{"formula": "orthorhombic Mo3Nb2Si", "sg": "Cmmm", "xc": "TPSS", "remark": "doubtful: it includes the strain energy of another functional's geometry", "energy of mixing from Nb5Si and Mo5Si in the Cmmm structure [meV/atom]": -43.23}